the gas-phase dissociation ZrF4(PMe3)⁻ → ZrF3(PMe3) + F⁻ was studied in ωB97M-V//ωB97X-D3(BJ) (remark: not checked against measurements; the ion is at best metastable; a dipole-bound anion wouldn't show in this basis), where its reaction energy for dissociation at 0 K equals 3.34 eV.